Calculated properties

Formula & Symmetry & Method & Energy above the rivals' mixture by the RPA [meV per atom] \\
\hline
MgCdZn2S4 & I-42m & the RPA on the rivals' mixture (on r²SCAN's orbitals) & 23 \\
ordered Ge0.5Si0.5O2 & P3_121 & the RPA on the rivals' mixture (on r²SCAN's orbitals) & 37 \\